Computed values

In4Al3As4Sb3 in Cm, neutral Al-on-As antisite (site 2 of 4), 42-atom cell by r2SCAN (remark: doubtful: the moment doesn't fit the electron count, so bands are partly filled on this k-mesh) → total spin moment per cell 1.111 μB, highest spin moment of any atom 0.134 μB
A-type Gd<sub>2</sub>O<sub>3</sub>, substitutional niobium impurity at the gadolinium site (Nb<sub>Gd</sub>), site fraction 1/12 by r2SCAN (remark: doubtful) → total spin moment per cell 79 μB
rocksalt SnSe in Fm-3m, Re replacing Sn, on 1 of 16 sublattice sites by LDA (remark: doubtful: the moment doesn't fit the electron count, so bands are partly filled on this k-mesh) → total spin moment per cell 1.444 μB, highest spin moment of any atom 0.728 μB
tetragonal UOS in P4/nmm, substitutional bromine impurity at the sulfur site (Br<sub>S</sub>), site fraction 1/8 by AM05+U → total spin moment per cell 16.51 μB, highest spin moment of any atom 2.099 μB
monoclinic tin silicide Sn<sub>7</sub>Si<sub>9</sub> in Cm, neutral missing silicon atom (V<sub>Si</sub>) (site 4 of 9), 48-atom simulation cell by r2SCAN+rVV10 (remark: doubtful: a label or description may not fit the structure that was computed) → total spin moment per cell 0.379 μB, highest spin moment of any atom 0.069 μB
NbS3-I in P-1, Cr substituting for Nb (site 1 of 2), 1 in 8 by r2SCAN → total spin moment per cell 3 μB, highest spin moment of any atom 2.776 μB
BaPdNiO4 in Imma, Sr substituting for Ba, 1 in 4 by r2SCAN+rVV10 → total spin moment per cell 8 μB, highest spin moment of any atom 1.635 μB
tetragonal indium gallium phosphide InGa<sub>7</sub>P<sub>8</sub> in I-4m2, substitutional germanium impurity at the phosphorus site (Ge<sub>P</sub>) (next to 4 Ga), site fraction 1/16 by r2SCAN+D3(BJ)-ATM (remark: doubtful) → total spin moment per cell 0.130 μB, highest spin moment of any atom 0.023 μB
cubic scandium chromium hydride Sc<sub>2</sub>CrH<sub>6</sub> in Fm-3m, substitutional vanadium impurity at the chromium site, site fraction 1/4 by PBEsol → total spin moment per cell 1 μB, highest spin moment of any atom 0.446 μB
rhombohedral Al<sub>3</sub>InAs<sub>2</sub>Sb<sub>2</sub> in R3m, neutral antimony-on-indium antisite defect (Sb<sub>In</sub>), 32-atom simulation cell by AM05 → total spin moment per cell 0.062 μB, highest spin moment of any atom 0.010 μB
monoclinic gallium aluminum phosphide GaAlP<sub>2</sub> in C2, neutral phosphorus-on-gallium antisite defect (P<sub>Ga</sub>) (site 1 of 4), 32-atom simulation cell by DD-r2SCANH (remark: doubtful) → total spin moment per cell 0.000 μB
thortveitite-type Sc<sub>2</sub>Ge<sub>2</sub>O<sub>7</sub>, substitutional titanium impurity at the scandium site (Ti<sub>Sc</sub>), site fraction 1/6 by r2SCAN → total spin moment per cell 1 μB, highest spin moment of any atom 0.699 μB
rhombohedral SnGe<sub>14</sub>Si in R3m, neutral missing germanium atom (V<sub>Ge</sub>) (site 9 of 14), 48-atom simulation cell by HSE06 (remark: doubtful) → total spin moment per cell 0.000 μB
monoclinic potassium sodium indium phosphide K<sub>2</sub>NaInP<sub>2</sub> in C2/c, neutral missing potassium atom (V<sub>K</sub>), 24-atom simulation cell by AM05 (remark: doubtful: the moment doesn't fit the electron count, so bands are partly filled on this k-mesh) → total spin moment per cell 0.674 μB, highest spin moment of any atom 0.136 μB
cubic LaK<sub>2</sub>O<sub>6</sub>I in Fm-3m, neutral missing iodine atom (V<sub>I</sub>), 40-atom simulation cell by LDA (remark: doubtful) → total spin moment per cell 0.049 μB, highest spin moment of any atom 0.004 μB
triclinic NiNa<sub>4</sub>TeO<sub>6</sub> in P-1, neutral missing sodium atom (V<sub>Na</sub>) (site 1 of 5), 48-atom simulation cell by r2SCAN → total spin moment per cell 7 μB, highest spin moment of any atom 1.658 μB